First-principles data

Formula	Space group	Method	Remark	D(E) averaged from about 0.2 eV below to about 0.2 eV above E_F [states/eV per atom]
Rh3PtAl4	Pmmm	DFT (LDA)	-	0.264
CdF₆InW	P312, no. 149	DFT-PBEsol	doubtful: a missing or small moment may come from starting with too little spin, or none	1.412